Calculated properties

Formula	Space group	Case	Theory	Remark	Indium-115 quadrupole coupling constant eQV_zz/h [MHz]	Asymmetry of the EFG tensor
monoclinic IGZO (InGaZnO4)	P2/m, #10	complex formed by substitutional Al on the Ga site and F in an interstitial position (Al_Ga–F_i), Ga and Zn ordered in rows, charge 0, spin 1/2, about C1 symmetry, nucleus: In with 6 O at 2.14 to 2.25 Å, 4.94 Å from the atom with the most spin	HSE	the sign means little, as η is near 1	-169	0.91